DFT results

Sr$_2$InTaO$_6$ in I4/m, #87 / PBE / ΔH$_f$: -2.7 eV per atom
NaGdSiS$_4$ in Pnma, #62 / PBEsol / energy to promote an f electron to empty band states (Hubbard-I limit): 9.2 eV